Ag2S2O7 (silver(I) disulfate) (P-1) by r²SCAN -> effective hole mass along a direction 13 degrees from the crystallographic b axis 2.0 m₀, m_h at 16° to [100] 2.2 m₀, hole effective mass m_h* at 7° from the (001) normal 19 m₀
CsK2ReO4 (I-4) by r²SCAN -> ab-plane hole mass 8.3 m₀, m*_h,∥c 14 m₀
BaMnCl6 (C2/c) by r2SCAN+U+rVV10 -> hole effective mass along a 3.8 m₀, m*_h,b 5.0 m₀
Ba2Zr6BBr17 (I4/m) by r2SCAN+rVV10 -> ab-plane hole mass 35 m₀, m*_h,∥c 0.87 m₀
Dy(HCO2)3 (R3m) by r²SCAN -> ab-plane hole mass 34 m₀, m*_h,∥c 0.71 m₀
CaMn(SeO4)2 (I-4m2) by r2SCAN+U -> ab-plane hole mass 33 m₀, m*_h,∥c 3.4 m₀
Hg3GeTe2F6 (C2/m) by r2SCAN+rVV10 -> m*_h,b 0.87 m₀, hole effective mass m_h* at 11° from the (001) normal 1.2 m₀, m_h at 11° to [100] 1.9 m₀
RbPuNbO6 (C2) by r²SCAN -> hole effective mass along a 5.5 m₀, m*_h,b 9.6 m₀